Computed values

- AgNi in P4/mmm: GGA-PBE (remark: doubtful: it includes the strain energy of another functional's geometry) mixing enthalpy (reference states: Ni and Ag, both in space group Fm-3m) 297.3 meV/atom
- fcc gold, (111) facet, 11.8 Å film: SevenNet-l3i5 (machine-learned potential) surface formation energy 0.73 J m⁻² [experiment: Au (fcc, Fm-3m): mean surface energy = 1.4 J/m² (solid surface tension)]
- AlSc5N6 in C2/m: r²SCAN formation energy per atom -2.01 eV atom⁻¹
- Ta2O5 (ditantalum pentoxide) in Cmmm, nitrogen incorporated on the oxygen sublattice (N(O)) (site 3 of 3), under +0.8% of biaxial strain in the (001) plane, 10% N: GGA-PBEsol a 3.870 Å, lattice constant b 13.11 Å, c 3.870 Å, doped-site bond distance d_avg, averaged over the 2 nearest neighbours 1.938 Å, relative variation of the volume per atom 0.350 %
- MgSnO3 (magnesium metastannate) in C2/m, (001) facet, 12.0 Å film: SevenNet-0 (machine-learned potential) surface formation energy 0.82 J m⁻²
- ordered Mg0.5Zn0.5O in C2/m: MACE-MPA-0 (machine-learned potential) average volume per atom 9.9 Å^3/atom
- Cu4OSe in P-43m, (110) facet, 13.2 Å film: PBEsol+D3 electron affinity (EA) 4.55 eV
- LaCuOSe in P4/nmm, (100) surface, 8.1 Å film: GGA-PBE surface formation energy 0.64 J m⁻²
- Hg2AgAu in Pmm2, under -1.5% of biaxial strain in the (001) plane (on the ordered crystal's own axes): GGA-PBE electronic density of states near the Fermi level (within about 0.4 eV) 0.300 states/eV per atom
- IrCoW in Imma: GGA-PBEsol computed electronic band gap 0.00 eV
- VTaC2 in P4/mmm: r²SCAN electronic density of states near the Fermi level (within about 0.4 eV) 0.498 states/eV per atom
- hexagonal cadmium(II) telluride, (11-20) facet, 9.3 Å film: GGA-PBE ionization potential 5.44 eV [experiment: CdTe (F-43m): ionisation energy = 5.78 eV]